optPBE-vdW run on WMo2S3Te3 in Cm (remark: doubtful: it includes the strain energy of another functional's geometry) finished: E_form = -0.51 eV atom⁻¹
rVV10 run on ZnTeMoO6 in P21212 finished: E_form = -1.69 eV atom⁻¹
DFT-HSE06 run on Fe7InN2 in Fm-3m finished: E_form = 0.05 eV atom⁻¹
DFT-HSE06 run on Fe2CrCSn in P4/mmm (remark: doubtful: it includes the strain energy of another functional's geometry) finished: E_form = 0.31 eV atom⁻¹